Computed values

Crystal & Space group & Case & Theory & Remark & Density of states within about 0.2 eV of the Fermi level [states/eV per atom] \\
\hline
Si$_{5}$C$_{3}$Ge$_{2}$ & R3m, No. 160 & at p = 10 GPa & DFT-r2SCAN & doubtful: the k-mesh, or the interpolation on it, may be too coarse & 0.184 \\
VTiHfN$_{3}$ & P3m1, No. 156 & - & DFT-PBEsol & - & 0.486 \\